First-principles data

CaAuIn (Pnma), r2SCAN structure, axes b < a < c
functional: r2SCAN
(ρ₀λ)_a, constant mean free path: 31.2 ×10⁻¹⁶ Ω m²
ρ₀λ product along b (constant mean free path approximation): 17.4 ×10⁻¹⁶ Ω m²
ρ₀λ product along c (constant mean free path approximation): 19.7 ×10⁻¹⁶ Ω m²
ρ·λ (constant-MFP model, with ρ taken as 3/Tr σ): 21.4 ×10⁻¹⁶ Ω m²

overlayer of CHC on Si-terminated Mo5Si3(110), in-plane cell area 1.01 nm²
functional: RPBE//rev-vdW-DF2
remark: not checked against measurements
integral formation energy per adsorbate at 1.0 nm⁻², CH4(g)/H2(g) references: 3.44 eV
integral formation energy per adsorbate at 3.0 nm⁻², CH4(g)/H2(g) references: 3.59 eV
integral formation energy per adsorbate at 4.0 nm⁻², CH4(g)/H2(g) references: 3.70 eV

W(110) with 0.9 F per nm² on its terrace, etch step *W + *F → WF(g) (the W is an adatom, and takes F from the terrace), 1.13 nm² cell
functional: rev-vdW-DF2//r2SCAN+rVV10
remark: not checked against measurements; a structure isn't fully relaxed; the open-shell product is less sure
E_des(product): 6.74 eV

I atom transfer from adsorbed SiI2CH3 to the Si-terminated Mo3Si(110) surface, leaving SiICH3*
functional: harmonic transition-state theory on RPBE//rev-vdW-DF2
log10 of the forward rate coefficient in s⁻¹ at 200 °C: 10.9
log10 of the forward rate coefficient in s⁻¹ at 300 °C: 11.2
log10 of the forward rate coefficient in s⁻¹ at 400 °C: 11.5
300 °C reverse rate constant per site at unit coverages, log10(k/s⁻¹): 10.5

a-SiO2 slab with 4.1 surface OH per nm², reaction O-H* + SiHCl3 → O-SiCl3* + H2, surface cell area 1.45 nm², p = 10 Pa
functional: transition-state theory on HSE06-D3(BJ)//r2SCAN+rVV10
remark: r2SCAN+rVV10 missed its lab check on sticking probabilities; one patch of a glass that a learned potential made; the slab has a lower form; with estimated vibrations
decadic logarithm of the rate coefficient in s⁻¹ for reaction out of the adsorbed state at 250 °C: -1.9

elementary step *HBr → *Br + *H on the Si-terminated tetragonal WSi2(112) surface
functional: r2SCAN+rVV10//rev-vdW-DF2
remark: not checked against measurements
ΔE of reaction with adsorbates at infinite separation: -2.10 eV

H interstitial in amorphous In-Ga-O (In:Ga = 1:2), sample #1, 180 atoms
functional: DD-PBE0
remark: a learned potential made the glass; not checked against measurements
level depth EC − ε(+1/-1) with each charge at its own most stable site (charge -1 limited to the hydride form): -0.23 eV
EC − ε(+1/-1) with each charge state at its lowest-energy site: 0.12 eV

normal Hf-O bond near the interface of a-HfO2 on a-InGa3Zn2O8, 3.0 Å into the amorphous HfO2 from interface 1, total charge 0, reaction: Hf-O + H2 → Hf-H + H-O
functional: HISS
remark: one path at one site in one model; the reactants have a lower arrangement; the products have a lower arrangement; not checked against measurements
ΔE = E_final − E_initial: 0.07 eV